First-principles data

GGA-PBEsol gives YH$_{2}$F [P4/mmm, No. 123] (P = 3 GPa) a change in volume of -5.933 %.